{"compound": "HfN4Ti5V2", "space_group": "Pm, #6", "system": "point defect N_{i}^{0}, 36-atom supercell, referenced to the pure elements", "method": "r²SCAN", "formation energy E_f [eV]": -2.76}
{"compound": "AsGa2In3Sb4", "space_group": "Cm, #8", "system": "(010) face, 8.9 Å slab", "method": "HISS", "remark": "doubtful: it includes the strain energy of another functional's geometry", "surface formation energy [J/m2]": 0.52}
{"compound": "As2Ga6PSb3", "space_group": "Cm, #8", "system": "point defect V_{Ga}^{0} (next to 2 As and 2 Sb), calculated in a cell of 36 atoms", "method": "HSE06", "calculated largest energy gap near the Fermi level [eV]": 0.277, "calculated energy gap between occupied and unoccupied states [eV]": 0.000}
{"compound": "Ba2CoO6V", "space_group": "Fm-3m, #225", "method": "PBEsol", "remark": "doubtful: the run may have ended in a false, metastable or unconverged electronic or spin state", "magnetic moment per atom [Bohr magnetons per atom]": 0.30}